First-principles data

Calculations on B on Al's site next to B on Al's site in wurtzite AlN in P63mc (charge -1, spin 1/2, about C1 symmetry, nucleus: Al with 4 N at 1.88 to 2.01 Å, 3.18 Å from the atom with the most spin) with DD-PBE0 on HSE06 geometries (remark: this charge is never the stable one) yield an e²qQ/h of ²⁷Al of 8.20 MHz and a N↑ − N↓ in the atom's Voronoi cell of 0.021 electrons.